First-principles data

Task: estimate the r2SCAN+D4 result for Ba2Lu2O5 [P4/mmm, no. 123] (-3% equibiaxial strain in (001)).
Answer: volume 16.6 Å³ per atom

Q: What does SevenNet-l3i5 (machine-learned potential) give for Y2Cu2Sn2Se5S [P1]?
A: The volume is 24.3 Å³ per atom.

Task: estimate the DFT (LDA) result for InGaAlSb3 [Cc].
Answer: volume 29.8 Å³ per atom

Task: estimate the DFT (LDA) result for Hg5Se4Te [R3m] (+1.2% uniaxial strain along [0001]).
Answer: volume 29.5 Å³ per atom

Q: What does hybrid DFT (HSE06) give for Cu2NiCo [P4/mmm, no. 123]?
A: The volume is 12.1 Å³ per atom.

Task: estimate the SG4 result for SnGe3S2Se2 [R3m, no. 160].
Answer: volume 21.2 Å³ per atom

Task: estimate the LAK result for NbNiGe [P4/nmm].
Answer: volume 14.8 Å³ per atom

Task: estimate the hybrid DFT (HSE06) result for YTa2Ru3 [P4/mmm].
Answer: volume 17.2 Å³ per atom

Q: What does optPBE-vdW give for BeHg2Te3 [Cmc2_1, no. 36]?
A: The volume is 31.7 Å³ per atom.

Task: estimate the DFT-PBEsol result for In4Ga2P3As3 [Pmm2, no. 25].
Answer: volume 24.9 Å³ per atom

Q: What does MACE-MPA-0 (machine-learned potential) give for La6N4TeS [C2/m, no. 12]?
A: The volume is 21.9 Å³ per atom.

Q: What does EAM (force field) give for Ta2AlCo5 [C222]?
A: The volume is 13.0 Å³ per atom.

Task: estimate the DFT (r2SCAN) result for InGa3Sb4 [Amm2, no. 38].
Answer: volume 30.4 Å³ per atom

Task: estimate the vdW-DF3-opt1 result for Zr2SeS [Imma, no. 74].
Answer: volume 18.7 Å³ per atom

Q: What does DFT (r2SCAN) give for OsRuFe2P8 [C2/m] (+2% uniaxial strain along [001])?
A: The volume is 13.9 Å³ per atom.

Task: estimate the hybrid DFT (HSE06) result for BiSb3S4O4 [Amm2].
Answer: volume 17.7 Å³ per atom

Task: estimate the DFT-PBEsol result for CsAg2RhCl6 [R-3].
Answer: volume 29.3 Å³ per atom

Q: What does WC give for LiInSnTe3Se [P1, no. 1]?
A: The volume is 32.0 Å³ per atom.

Q: What does HISS give for V6Mo3MnCr2 [Cmmm, no. 65]?
A: The volume is 12.9 Å³ per atom.

Q: What does PET-MAD-S 1.6 (machine-learned potential) give for Cr2Co [Fd-3m, no. 227] (-1% equibiaxial strain in (111))?
A: The volume is 11.0 Å³ per atom.

Task: estimate the DFT-PBEsol result for TaNbTi2C2 [P3m1].
Answer: volume 13.2 Å³ per atom

Task: estimate the DFT (r2SCAN) result for Ag2GaO4 [I41/a].
Answer: volume 11.5 Å³ per atom

Task: estimate the SCAN result for TiPtAl5 [P4/mmm, no. 123].
Answer: volume 16.1 Å³ per atom

Task: estimate the PET-MAD-S 1.6 (machine-learned potential) result for Cs3RbAu2P2 [Pm, no. 6].
Answer: volume 34.2 Å³ per atom

Q: What does DFT-PBEsol give for ScIn2AlN4 [C2/m]?
A: The volume is 11.2 Å³ per atom.

Task: estimate the PET-OMat-S (machine-learned potential) result for Rb2SnCl2I4 [C2/m].
Answer: volume 42.1 Å³ per atom

Q: What does rev-vdW-DF2 give for WTe2 (tungsten ditelluride) [R3m, no. 160]?
A: The volume is 25.8 Å³ per atom.

Q: What does DFT (r2SCAN) give for PtAuCuZn [Pmmm, no. 47]?
A: The volume is 14.3 Å³ per atom.

Task: estimate the DFT-PBEsol result for Co2CuAl [I4/mmm, no. 139].
Answer: volume 11.2 Å³ per atom

Task: estimate the r2SCAN+SOC result for BaAg2PtAu [I4mm, no. 107].
Answer: volume 23.1 Å³ per atom

Q: What does DFT-PBEsol give for ZrTiV4Mo6 [C2/m, no. 12]?
A: The volume is 14.8 Å³ per atom.

Task: estimate the DFT-PBEsol result for CaTl2Br4 [C2/m, no. 12].
Answer: volume 33.2 Å³ per atom